Compound; Symmetry; System; Method; Remark; Unstable stacking-fault energy, relaxed only along the normal [mJ/m²]
PtAl2; Fm-3m; glide on (001) with slip vector 1/2[110], d = 1.48 Å between the atomic planes on either side of the cut; PBEsol on r²SCAN geometries; not checked against measurements; 2034
VSi2; P6222; [0001](01-10) slip, d = 0.64 Å between the atomic planes on either side of the cut; LDA on r²SCAN geometries; not checked against measurements; 3279